Computed values

In2MgS4 [Imma] by BEEF-vdW (remark: in the model cell's axes, which needn't be the real crystal's) → C11 111 GPa, C12 29.5 GPa, C13 54.3 GPa, C33 82.5 GPa, C44 37.4 GPa, C66 13.9 GPa